First-principles data

orthorhombic ordered Mg$_{0.5}$Cd$_{0.5}$F$_2$ in Cmmm, orthorhombic, -1.5% biaxial strain in the (010) plane | DFT (PBE) | calculated smallest direct gap 4.434 eV
orthorhombic O$_8$TaTi$_2$V in Cmm2, orthorhombic | DFT (r2SCAN) | density of states within about 0.4 eV of the Fermi level 0.291 states/eV per atom | spin polarisation near the Fermi level 91.23 % | largest spin moment on one atom 1.652 μB
monoclinic ordered In$_{0.5}$Al$_{0.5}$N in Cm, monoclinic | DFT (PBEsol) (remark: without LO-TO splitting) | highest zone-center phonon 741 cm⁻¹
orthorhombic BaMnSTe in Pmm2, orthorhombic | DFT (PBE) | volume 30.4 Å³ per atom
monoclinic GeOsV in Cm, monoclinic | DFT (PBE) | volume 14.6 Å³ per atom
delta-Pd2Al3 in P-3m1 | DFT (PBEsol) | volume 15.8 Å³ per atom
orthorhombic ordered W$_{0.5}$Mo$_{0.5}$O$_3$ in Pmm2, orthorhombic | DFT (PBEsol) (remark: doubtful: it includes the strain energy of another functional's geometry) | formation energy -2.09 eV per atom
hexagonal AsO$_7$SbSi in P6$_3$, hexagonal, at 10 GPa | DFT (PBE) | hole mass (harmonic mean over directions) 1.627 m_e